Calculated properties

Within optPBE-vdW, the (100) surface of Sr2HfS4 in Pbam (18.2 Å film) is found to have an ionization potential (IP) of 5.4 eV.